Formula	Space group	System	Method	Defect formation energy of interstitial hydrogen in the +1 charge state for E_F at the top of the valence band [eV]	Defect formation energy for a midgap Fermi level, minimized over the allowed atomic chemical potentials [eV]
triclinic RbBi2Br7	P-1	interstitial H atom	the study of a defect (r2SCAN+rVV10, against HSE06's band edges)	-0.65	1.20